In the lab, AlP (cubic, F-43m) shows a density of 2.4 g/cm³ (300 K). In the lab, AlP (zincblende, F-43m) shows a cohesive energy of 4.29 eV per atom.
Task: estimate the DFT-r2SCAN result for AlP (Fd-3, #203).
Answer: density ρ 1.41 g/cm^3, ΔE vs. competing phases 356 meV/atom and cohesion energy 3.89 eV/atom

Q: What does DFT-r2SCAN give for the (11-1) facet of ordered Hf$_{0.5}$Ti$_{0.5}$O$_2$ (P2/c, #13)?
A: The E$_{ads}$(NH$_3$) on a metal or metalloid ion is -1.53 eV.

Task: estimate the DFT-r2SCAN result for Sr$_3$N$_2$H$_4$ (C2/m, #12).
Answer: density ρ 3.71 g/cm^3, ΔE vs. competing phases 46 meV/atom and cohesion energy 3.42 eV/atom

Q: What does r²SCAN+rVV10 give for Bi$_4$InTe$_7$ (P-3m1, #164)?
A: The shear modulus G is 16 GPa and the elastic modulus (E) is 41 GPa.

Task: estimate the band alignment (HSE06, as a correction to r²SCAN) result for the (101) surface of calcium ferrite-type CaAl2O4 (Pnma) (against: GaN) (remark: about 3.9 eV more on a face of like energy).
Answer: HSE06 conduction band offset relative to GaN 1.39 eV

Q: What does GW (G0W0@r²SCAN) give for Al5Rh3O12 (R3) (start: r²SCAN)?
A: The calculated band gap is 3.6 eV.

Q: What does DFT-r2SCAN give for BaGdNi$_4$Si$_4$ (P4/mmm, #123)?
A: The ΔE$_f$ is -0.7 eV/atom.

Task: estimate the DFT-r2SCAN result for YTiSi (P4/nmm, #129).
Answer: shear modulus G 61 GPa and elastic modulus (E) 149 GPa